Computed values

Crystal & Space group & System & Method & Remark & Result \\
\hline
4H-ZnS & - & +1.2% biaxial strain in the (0001) plane & PBE & - & E(ε) − E(0) 2.310 meV/atom; average of the two in-plane principal stresses (tension taken as positive) 1.670 GPa \\
CuPt-ordered In2PAs & R3m & - & GFN1-xTB (tight binding) & - & C44 16.78 GPa; ν (Hill average) 0.356; hardness (Vickers, empirical estimate) 2.900 GPa; polycrystalline longitudinal sound velocity 4.095 km s⁻¹; v_t (polycrystal) 1.938 km s⁻¹; θ_D from the mean sound velocity 215.8 K \\
cubic perovskite CdTiO3 & - & - & LDA & doubtful & electronic density of states near the Fermi level (within about 0.2 eV) 0.028 states/eV per atom \\
Ir3VO8 (iridium vanadium oxide) & Cmmm & - & PBE & - & V/N 10.8 Å³ per atom \\
zinc-blende SiGe & - & +3.6% biaxial strain in the (110) plane, other dimensions held & GFN1-xTB (tight binding) & - & minimum optical phonon frequency ω_min at the Γ point (imaginary modes negative) 273.3 cm-1 \\
Lu2Mn3Si6 (lutetium manganese silicide) & Cmmm & - & PBE & - & V/N 16.0 Å³ per atom \\
Sn3GeSi8 & Cm & +1% uniaxial strain along [010] & RPBE & doubtful: so small a gap may close between the k-points & theoretical electronic band gap 0.02 eV \\
Mn2NCl & P3m1 & - & MS2 & - & magnetic moment 0.99 μB per atom \\